DFT results

[r²SCAN + Landauer transport] tungsten at the Σ11 [1-10](332) symmetrical tilt grain boundary in body-centered cubic molybdenum, on Mo sites, solute coverage 1.07 atoms/nm² (remark: this method missed its lab check on pure metals' clean boundaries; the solute hardly binds there; the solute's site lies off the boundary plane; may not be converged): segregation-induced change in GB specific resistance = 0.007 fΩ m², resistance-area product = 0.921 fΩ m², mean probability of electron backscattering at the interface = 52.6 %, ballistic Landauer conductance per unit area = 0.5706 ×10¹⁵ S/m²
[PBEsol + Landauer transport] S at the Σ9 (114)[1-10] symmetric tilt grain boundary in fcc Cu, substituting for Cu, 3.69 solute atoms per nm² (remark: the same calculation in r2SCAN missed its lab check on pure metals' clean boundaries; a lower structure may exist; may not be converged): segregation-induced change in GB specific resistance = 0.325 fΩ m², resistance-area product = 0.443 fΩ m², mean probability of electron backscattering at the interface = 33.5 %, ballistic Landauer conductance per unit area = 0.7555 ×10¹⁵ S/m²